{"compound": "rhombohedral Ca2ClP", "space_group": "#166", "method": "PET-OMat-S (machine-learned potential)", "single-crystal elastic constant C44 [GPa]": 15.28, "νH": 0.255, "longitudinal wave velocity of the polycrystalline aggregate [km/s]": 5.072, "transverse sound velocity vt of the polycrystalline aggregate [km/s]": 2.908, "Debye characteristic temperature from elastic data [K]": 325.2}
{"compound": "PoO2", "space_group": "Fm-3m", "system": "+2% biaxial strain in the (001) plane", "method": "SOGGA", "energy difference ΔE with respect to the unstrained lattice [meV per atom]": 11.89, "direction-averaged in-plane stress σip (positive for tension) [GPa]": 7.279}
{"compound": "Re4S4Te3Se", "space_group": "R3m", "system": "+0.5% biaxial strain in the (0001) plane", "method": "PET-OMat-S (machine-learned potential)", "remark": "without LO-TO splitting", "highest phonon wavenumber at q = 0 (without LO–TO splitting) [cm^-1]": 437}
{"compound": "tetragonal HgSeTe4Zn4", "space_group": "#82", "method": "PBEsol", "hole effective mass (harmonic mean over directions) [mₑ]": 0.150}
{"compound": "Ca2SCl2", "space_group": "R-3m", "method": "rev-vdW-DF2", "effective mass of electrons [mₑ]": 0.82}
{"compound": "monoclinic Mg4PbSe2Te3", "space_group": "#12", "method": "PBEsol", "average distance between Te and its 6 nearest neighbours [Å]": 2.996}
{"compound": "PtNiCuAl3", "space_group": "P4mm", "method": "MACE-MPA-0 (machine-learned potential)", "single-crystal elastic constant C44 [GPa]": 85.15, "νH": 0.379, "longitudinal wave velocity of the polycrystalline aggregate [km/s]": 5.170, "transverse sound velocity vt of the polycrystalline aggregate [km/s]": 2.284, "Debye characteristic temperature from elastic data [K]": 325.0}
{"compound": "tetragonal Ga4HfSc3Ta4", "space_group": "#107", "method": "r2SCAN", "DOS within ~0.4 eV of EF [states/eV per atom]": 0.641}
{"compound": "rhombohedral AlBa2Ga", "space_group": "#160", "system": "(0001) in-plane biaxial strain of +4.5%", "method": "LDA", "remark": "doubtful", "mean carrier speed at the Fermi energy [10⁵ m/s]": 2.341}
{"compound": "cubic BiRhS", "space_group": "#198", "method": "PET-OMat-S+D3(BJ) (machine-learned potential)", "average volume per atom [Å³/atom]": 19}
{"compound": "trigonal Pb2Si3Sn3", "space_group": "#156", "system": "in the Sn3Ge2Si3 lattice", "method": "r2SCAN", "calculated energy band gap [eV]": 0.0}
{"compound": "orthorhombic CdSe2Sn", "space_group": "#59", "method": "rVV10", "DOS within ~0.2 eV of EF [states/eV per atom]": 0.029}
{"compound": "bcc Ta", "method": "r2SCAN", "electrical resistivity at 300 K [μΩ cm]": 14, "lab value": "resistivity = 13.5 μΩ cm (bulk)"}
{"compound": "orthorhombic AsNi2", "space_group": "#71", "method": "PBEsol", "B0 [GPa]": 125}
{"compound": "trigonal MgSeTe2Zn2", "space_group": "#156", "method": "r2SCAN", "hole effective mass (harmonic mean over directions) [mₑ]": 0.321}
{"compound": "Ba2BiNbO6", "space_group": "C2/m", "method": "r2SCAN", "effective mass of electrons [mₑ]": 0.53}
{"compound": "tetragonal Al2InN3", "space_group": "#119", "system": "+3% uniaxial deformation along [110]", "method": "LDA", "calculated energy band gap [eV]": 1.7}
{"compound": "BaPdZn2Al", "space_group": "Imm2", "system": "at 2 GPa", "method": "BEEF-vdW", "calculated energy band gap [eV]": 0.0}
{"compound": "rhombohedral Au2BaIn", "space_group": "#166", "method": "HSE06", "ΔEf [eV per atom]": -0.6}
{"compound": "cubic CoW3", "space_group": "#223", "method": "TM", "remark": "doubtful: it includes the strain energy of another functional's geometry", "ΔEf [eV per atom]": 0.2}
{"compound": "Tl4SbBi3", "space_group": "P-43m", "system": "on the lattice of In4SbBi3", "method": "AM05", "calculated energy band gap [eV]": 0.0}
{"compound": "tetragonal CaP2Ru2", "space_group": "#139", "system": "in the YbRu2P2 lattice", "method": "HISS", "DOS within ~0.2 eV of EF [states/eV per atom]": 0.190}
{"compound": "orthorhombic Al3Ir2Rh", "space_group": "#65", "method": "RPA@r²SCAN", "ΔEf [eV per atom]": -1.0}
{"compound": "Mg5Pd", "space_group": "P-62m", "method": "RPA@r²SCAN", "ΔEf [eV per atom]": -0.2}
{"compound": "InNbO4", "space_group": "C2/m", "method": "HSE03", "calculated minimum direct band gap [eV]": 5.346}
{"compound": "monoclinic Cs2Te5", "space_group": "#12", "method": "vdW-DF3-opt2", "average volume per atom [Å³/atom]": 41}
{"compound": "tetragonal Ga3Os", "space_group": "#136", "system": "at 6 gigapascals", "method": "r2SCAN", "relative volume change [%]": -3.976}
{"compound": "NaLiIn2Se4", "space_group": "I-4", "method": "PET-OMat-S (machine-learned potential)", "average volume per atom [Å³/atom]": 30}
{"compound": "triclinic SSe5Y4", "space_group": "#2", "method": "PBEsol", "ΔEf [eV per atom]": -1.9}
{"compound": "B2NAs", "space_group": "P-4m2", "method": "HSE06", "calculated energy band gap [eV]": 0.9}
{"compound": "CdZn4SSe4", "space_group": "I-4m2", "method": "LDA", "calculated energy band gap [eV]": 1.0}
{"compound": "HfZrVN2", "space_group": "R3m", "method": "PBEsol", "ΔEf [eV per atom]": -1.4}